Simulation summary

Compound  Symmetry  Functional  Remark  Mixing enthalpy with respect to Fm-3m Cs2AgSbCl6 and Fm-3m K2AgSbCl6 [meV atom⁻¹]
CsKAgSbCl6  F-43m  PBEsol  doubtful: it includes the strain energy of another functional's geometry  0.393